{"compound": "rhombohedral ordered Mg₀.₂₅Cd₀.₂₅Zn₀.₅Te", "space_group": "R3m", "system": "carriers: both", "method": "HSE06 with spin-orbit coupling where it matters, over all directions", "effective mass of electrons [m₀]": 0.13}
{"compound": "perovskite GdO₃Sc", "method": "HSE06", "theoretical E_g (direct) [eV]": 6.19, "theoretical E_g^SOC [eV]": 6.16}
{"compound": "tetragonal Au₄Pt", "space_group": "I4/mmm", "method": "r2SCAN", "volume per atom [Å³/atom]": 17.0}
{"compound": "rhombohedral NaO₆ScTi₂", "space_group": "R3", "method": "PBE0", "theoretical E_g (direct) [eV]": 6.05, "mass density [g/cm3]": 3.90, "ΔE vs. competing phases [meV per atom]": 2}
{"compound": "hexagonal Al₂Ru", "space_group": "P6₂22", "method": "r2SCAN", "magnetization M [Bohr magnetons per atom]": 0.00}
{"compound": "hexagonal CdGaGeNi₃", "space_group": "P6̄m2", "system": "spin-orbit: if heavy", "method": "r2SCAN", "r2SCAN resistivity of a square wire of width 8 nm at room temperature, including any spin-orbit correction [μΩ·cm]": 9.9}
{"compound": "Pd9In7Se4", "space_group": "R-3m", "method": "r2SCAN+rVV10", "shear elastic modulus [GPa]": 35, "Young modulus [GPa]": 95}
{"compound": "trigonal BNSb₃", "space_group": "P321", "system": "wavelength: 633, thickness: 10", "method": "r2SCAN", "b*": 8, "C* value in CIELAB colour space": 8, "integrated solar absorptance A_sol of an optically flat surface [%]": 27, "T_vis (daylight, 10 nm thick film) [%]": 24, "hyperbolic window width ΔE [eV]": 0.00, "633 nm reflectivity contrast between light polarizations [points]": 7}
{"compound": "trigonal HfN₂Zn", "space_group": "P3m1", "method": "a fit to the RPA's screening (on r2SCAN's bands)", "inverse screening radius [Å⁻¹]": 1.45}
{"compound": "HgCdSi2As4", "space_group": "I-4", "system": "wavelength: 940, thickness: 600, diameter: 5, bias: 1.2, gap: HSE06, bands: hse06", "method": "AMSET (on HSE06's bands)", "electron mobility in the photodiode [cm²/Vs]": 1836.8, "μ_p in the photodiode [cm²/Vs]": 266.9}
{"compound": "tetragonal Ge₃Nd₂Zn₅", "space_group": "P4mm", "method": "linear response in r2SCAN", "electron-phonon coupling constant λ": 0.64}
{"compound": "cubic Ta₃W", "space_group": "Pm3̄n", "method": "r2SCAN", "heat of formation [eV/atom]": 0.02}
{"compound": "Cr3BO6", "space_group": "Pnma", "method": "r2SCAN+DMFT at 600 K with no U on the anions, paramagnetic, at long wavelengths", "long-wavelength refractive index from DMFT": 2.24}
{"compound": "orthorhombic HgRa", "space_group": "Cmcm", "method": "r2SCAN", "bulk modulus [GPa]": 21}
{"compound": "tetragonal CdSiTe₄Tl₂", "space_group": "I4̄2m", "system": "temperature: 300", "method": "r2SCAN+rVV10", "lattice contribution to the thermal conductivity at room temperature, maximized over direction (Boltzmann equation, r2SCAN functional) [W m-1 K-1]": 0.66, "isotropic average of the lattice thermal conductivity tensor at room temperature without isotopic disorder (phonon Boltzmann equation, r2SCAN meta-GGA) [W m-1 K-1]": 0.40, "fractional four-phonon contribution to the inverse lifetime of heat-carrying phonons at room temperature from Boltzmann transport theory at the r2SCAN level [%]": 27.3, "Λ_50 at room temperature (phonon BTE, r2SCAN) [nm]": 3.2, "lattice thermal conductivity κ_a at room temperature from r2SCAN BTE calculations [W m-1 K-1]": 0.25, "κ_ph(300 K) parallel to b from the Peierls–Boltzmann equation at the r²SCAN level [W m-1 K-1]": 0.25}
{"compound": "monoclinic CoO₄Rh₂", "space_group": "P2₁/m", "method": "r2SCAN+U", "mass density [g/cm3]": 7.52, "ΔE vs. competing phases [meV per atom]": 176}
{"compound": "hexagonal Al₂B₆Sc", "space_group": "P6/mmm", "method": "r2SCAN", "bulk modulus [GPa]": 199}
{"compound": "SiC3", "space_group": "Pnnm", "method": "r2SCAN+rVV10, for the best-conducting or the mean polarisation", "lowest plasmon resonance energy (max-conductivity or avg. polarization) [eV]": 3.09}
{"compound": "Al2O3", "space_group": "Pna21", "method": "HSE06", "phonon thermal conductivity in the direction of highest conductivity at room temperature from HSE06 Boltzmann transport calculations [W m-1 K-1]": 10.21}
{"compound": "tetragonal Ag₂BaSiTe₄", "space_group": "I4̄2m", "method": "r2SCAN", "mass density [g/cm3]": 5.72, "ΔE vs. competing phases [meV per atom]": 8, "E_coh [eV/atom]": 3.32}
{"compound": "tetragonal AuGePd₅", "space_group": "P4/mmm", "method": "r2SCAN", "heat of formation [eV/atom]": -0.28}
{"compound": "SrSc4O6", "space_group": "Cmcm", "method": "r2SCANh", "volume per atom [Å³/atom]": 12.0}
{"compound": "LaAlTeO6", "space_group": "P-6c2", "method": "r2SCAN, at 300 K with vibrations", "phonon-corrected volume V at room temperature from the r2SCAN meta-GGA [Å³/atom]": 13.04}
{"compound": "KTaWO6", "space_group": "P3", "method": "r2SCANh", "theoretical energy band gap [eV]": 5.20}
{"compound": "orthorhombic FKO₁₀V₄", "space_group": "Cmc2₁", "method": "r2SCAN", "heat of formation [eV/atom]": -2.53}
{"compound": "rhombohedral B₂MgO₆Sn", "space_group": "R3̄", "system": "temperature: 300, grain: 20", "method": "Boltzmann equation in the hybrid HSE06", "average lattice thermal conductivity at room temperature from the Boltzmann transport equation (HSE06) [W m-1 K-1]": 14.29, "lowest directional lattice thermal conductivity at room temperature from the Boltzmann transport equation with HSE06 [W m-1 K-1]": 10.93, "lattice thermal conductivity anisotropy ratio κ_max/κ_min at room temperature (BTE, HSE06)": 1.46, "mean relative phonon linewidth at room temperature (BTE, HSE06) [%]": 0.85, "ratio of coherences' conductivity κ_C to total lattice thermal conductivity at room temperature (Boltzmann equation, HSE06) [%]": 1.80, "isotropically averaged κ_ph for 20 nm grains at room temperature at the HSE06 level [W m-1 K-1]": 5}
{"compound": "orthorhombic CuGaSeTe", "space_group": "Pmm2", "method": "r2SCAN", "heat of formation [eV/atom]": -0.43}
{"compound": "monoclinic ordered PbSn₀.₅Ge₀.₅Te₂", "space_group": "Cm", "method": "HSE06", "heat of formation [eV/atom]": -0.30}
{"compound": "rhombohedral Ba₇HfO₂₁Ti₆", "space_group": "R3", "method": "r2SCAN", "static k value": 44.0}
{"compound": "monoclinic AgGeKS₃", "space_group": "Pc", "method": "revTPSS", "mass density [g/cm3]": 3.47}
{"compound": "Ca2Al3", "space_group": "Cmcm", "method": "r2SCAN", "hyperbolic window width ΔE [eV]": 0.26, "C* value in CIELAB colour space": 5, "perceptual lightness L*": 81, "colour coordinate a*": 1, "b*": 5, "minimum plasma energy over polarizations [eV]": 2.78}
{"compound": "hexagonal PoSn", "space_group": "P6₃/mmc", "method": "r2SCAN+rVV10", "magnetization M [Bohr magnetons per atom]": 0.00}